First-principles data

DFT-r2SCAN run on ScRh6P4 in P-6m2 finished: shear modulus = 41 GPa, Young's modulus = 116 GPa
DFT-r2SCAN run on cubic indium oxide hydroxide in P2_13, No. 198 finished: density = 6.44 g/cm³, energy above competing phases = 35 meV/atom, cohesive energy = 4.14 eV/atom [experimental value: InO(OH) (Pmn21): density = 6.25 g/cm³ (X-ray density)]
r2SCAN+rVV10 run on monoclinic MnOBr in P2_1/m, No. 11 finished: theoretical band gap = 0.63 eV
DFT-HSE06 run on tetragonal mercury palladium fluoride (HgPdF4) in I4/mcm, No. 140 finished: theoretical band gap = 2.21 eV